First-principles data

LiTaNb2O8 in Cm by DFT (r2SCAN) -> average distance d_avg from Nb to the 5 nearest atoms 1.956 Å, average distance d_avg from Ta to the 5 nearest atoms 1.967 Å
Hf3NbTa4Ge4 in Amm2, no. 38 by DFT (r2SCAN) -> average distance d_avg from Nb to the 5 nearest atoms 2.768 Å
K2Lu4TaNbO12 in Cm by DFT (r2SCAN) -> average distance d_avg from Nb to the 5 nearest atoms 1.934 Å, average distance d_avg from Ta to the 5 nearest atoms 1.932 Å